compound & space group & case & theory & remark & result \\
\hline
W2IrRh intermetallic & I4/mmm & (100) facet, 9.7 Å slab & HSE06 & - & N(E) within ~0.2 eV of EF 0.557 states/eV per atom \\
FrMnO6At & P312 & neutral Mn interstitial, 27-atom cell, from the pure elements & r2SCAN & not the ground state & formation energy E_f 0.9 eV \\
iron phosphide FeP4 & - & (110) surface slab, thickness of about 9 Å, with substitution of the outermost P by As & PBEsol & - & VBM depth below vacuum 5.0 eV \\
indium copper oxide InCu7O4 & C2/m & nitrogen-for-oxygen substitution (3-fold site), doped with 12.5% nitrogen & r2SCAN & - & a 6.631 Å; lattice parameter b 5.812 Å; lattice constant c 8.813 Å; doped-site bond distance d_avg, averaged over the 3 nearest neighbours 1.819 Å; relative change in mean atomic volume -2.070 % \\
magnesium cadmium zinc oxide MgCdZn2O4 & I-4m2 & (100) facet, 4.4 Å slab & r2SCAN & - & EA 3.6 eV \\
Mg3SSe2 & Immm & (100) facet, 9.5 Å slab & HSEsol & - & calculated smallest valence-to-conduction band gap at the same k-point 1.851 eV \\
yttrium rhodium arsenide YRh2As2 & P4/nmm & (100) facet, 6.2 Å slab & AM05 & doubtful: it includes the strain energy of another functional's geometry & surface energy 1.3 J m-2 \\
magnesium tin oxide MgSnO2 & Aem2 & neutral interstitial fluorine, supercell size: 32 atoms & rVV10 & - & maximum host-atom displacement 0.196 Å \\
Cs2HfBr5I & I4mm & - & r2SCAN & doubtful & me* 1.51 mₑ \\
In2NP & Pmm2 & neutral In interstitial, 24-atom cell, from the pure elements & vdW-DF2 & doubtful: it includes the strain energy of another functional's geometry & formation energy E_f 4.0 eV \\
CoNiCu & P4/nmm & (100) surface, 4.9 Å film & r2SCAN & - & net magnetization 0.9 Bohr magnetons per atom \\
Li4SO3H4 & Pm & - & RPA@r²SCAN & doubtful: the cell and its end members may not have kept one structure & mixing energy relative to LiOH and LiSH in the Ama2 structure 38.27 meV/atom \\
indium bismuth selenide InBiSe2 & R-3m & (10-10) facet, 8.5 Å slab & HISS+SOC & doubtful: it includes the strain energy of another functional's geometry & surface energy 0.3 J m-2 \\
GaAl5P3As3 & Pm & neutral Al vacancy (site 2 of 5), 24-atom cell, from the pure elements & r2SCAN & - & formation energy E_f 4.4 eV \\
CaScAsO & Pmma & - & PBEsol & - & N(E) within ~0.4 eV of EF 0.031 states/eV per atom \\
tantalum chromium germanide TaCrGe & P-62m & - & HSE06 & doubtful: it includes the strain energy of another functional's geometry & formation enthalpy 0.0 eV/atom \\
scandium zinc nitride Sc2ZnN & Cmcm & (110) facet, 9.3 Å slab & MACE-MPA-0 (machine-learned potential) & - & surface energy 1.6 J m-2 \\
zirconium molybdenum nitride ZrMo2N3 & P63/mcm & - & r2SCAN & - & N(E) within ~0.4 eV of EF 0.454 states/eV per atom \\
WPt9In2 intermetallic & P4/mmm & palladium-for-platinum substitution (site 3 of 4), 1 of 18 replaced & r2SCAN & - & N(E) within ~0.4 eV of EF 0.485 states/eV per atom \\
Ti4Nb4Mo4Co3Cu & P-43m & - & PBEsol & - & N(E) within ~0.4 eV of EF 0.811 states/eV per atom; highest Γ-point phonon frequency of the simulation cell 299.1 1/cm; mixing energy relative to TiNbMoCo and TiNbMoCu in the F-43m structure 10.10 meV/atom \\
SrCo2Ga2 & I4/mmm & (100) surface, 6.2 Å film & SevenNet-0 (machine-learned potential) & - & surface energy 1.0 J m-2 \\
lanthanum iridium germanide LaIr2Ge2 & P4/nmm & (100) facet, 6.4 Å slab & optB88-vdW & - & vacuum work function 4.1 eV \\
calcium cobalt antimonide CaCo2Sb2 & I4/mmm & (101) facet, 11.8 Å slab & PBEsol+DMFT & - & maximum long-time d-shell magnetic moment in the paramagnetic phase 1.357 μB; maximum equal-time d-shell moment 1.721 μB; quasiparticle mass enhancement 3.665 \\
YRu6As4 & P-6m2 & - & LDA & - & N(E) within ~0.4 eV of EF 0.577 states/eV per atom \\